According to r2SCAN, EuB2O4 (R-3) has a theoretical E_gap of 0.24 eV.
At the r2SCAN+U level, CuNiP2O7 (C2, monoclinic) shows a magnetization M of 0.00 μB per atom.
According to HSE06, Rb2Si3O7 (P6_3/mmc, hexagonal) has a theoretical direct band gap of 6.56 eV.
At the r2SCAN+rVV10 level, Ga4Si9P10Te3 (Pm-3) (remark: with most of the surface rearranged) shows a weighted surface energy of the Wulff shape of 0.64 J/m^2, a Wulff shape flatness of 1, an elongation of the equilibrium crystal shape of 1, an equilibrium morphology sphericity of 0.96 and a 5 nm particle formation energy of -0.091 eV/atom.